First-principles data

| compound | symmetry | system | functional | remark | result | measured |
|---|---|---|---|---|---|---|
| cubic ordered Ta0.75Nb0.25C | Pm-3m | - | GGA-PBE | - | minimum optical phonon frequency ω_min at the Γ point (imaginary modes negative) 145.6 cm⁻¹ | - |
| CaF2-type cobalt disilicide | - | - | r2SCAN meta-GGA | without LO-TO splitting | highest Γ-point phonon frequency 350 cm⁻¹ | - |
| GeSn2N4 | I-42d | at 4 GPa | r2SCAN+rVV10 | - | V/N 12.3 Å3/atom | - |
| cubic Sc2MnFeO6 | Fm-3m | - | GGA-PBE | - | crystallographic density Dx 4.801 g cm⁻³; mean distance to the closest neighbouring atom 2.010 Å; a 7.432 Å; average Sc-site bond length (12 nearest neighbors) 2.628 Å | - |
| monoclinic ordered Sr1.5Ca0.5MnO3 | Cm | - | r2SCAN meta-GGA | - | largest on-site spin moment 3.740 μ_B | - |
| LaBiAl2O6 | I-42m | - | SevenNet-0 (machine-learned potential) | - | V/N 11.0 Å3/atom | - |
| KLiNb2O6 | R3m | R3m order with 20% unlike pairs | r2SCAN meta-GGA | - | formation energy per atom -2.37 eV atom⁻¹ | - |
| cubic MnGa4 | Im-3m | +2.4% biaxial (001) strain at constant perpendicular cell length | GGA-PBEsol | - | mean distance to the closest neighbouring atom 2.435 Å; distance from manganese to the closest atom in its first coordination shell 2.435 Å; maximum first-shell bond length around manganese 2.435 Å | - |
| hexagonal MoNb2N3 | P-62m | - | optB88-vdW | - | DOS within ~0.4 eV of EF 0.356 states/eV per atom | - |
| PbSi5 | P3m1 | +2.4% uniaxial strain along [0001], other dimensions held | DFT-LDA | - | DOS within ~0.2 eV of EF 0.180 states/eV per atom | - |
| orthorhombic TiNbSi4 | Pmma | (001) in-plane biaxial strain of -4.5% | LAK | - | DOS within ~0.4 eV of EF 0.324 states/eV per atom | - |
| 3C-silicon carbide | F-43m | - | GGA-PBEsol | - | calculated min. direct gap 4.444 eV | smallest direct gap 6.0 eV (3C, 298 K) |